Simulation summary

compound & symmetry & method & remark & total magnetic moment per atom [Bohr magnetons per atom] \\
\hline
ScNb$_{2}$O$_{6}$ & #14 & DFT-r2SCAN & the magnetic order is undecided & 0.10 \\
Nb$_{2}$MoO$_{6}$ & #11 & DFT-r2SCAN & - & 0.00 \\
Ag$_{2}$ZnSnS$_{3}$ & #4 & r2SCAN+rVV10 & - & 0.00 \\
YMgAuO$_{3}$ & #8 & DFT-r2SCAN & - & 0.00 \\